DFT results

When Co₂PtNi₂ (R3m) (biaxially strained by +1.2% in the (11-20) plane) is calculated with GGA-PBEsol, the atomic volume is 11.8 Å^3/atom.